Simulation summary

Task: estimate the r2SCAN+U result for FeHF3(HF2) [Cc].
Answer: largest atomic magnetic moment 4.09 Bohr magnetons, spontaneous magnetization 0.00 T and energy change from FM to the most stable non-FM ordering -56 meV per magnetic atom